Computed values

Q: What does PBE give for Ga2B2SbP3 [Fmm2, No. 42]?
A: The excess enthalpy over a mechanical mixture of P-4m2 GaBP2 and P-4m2 GaBSb2 is 50.92 meV per atom.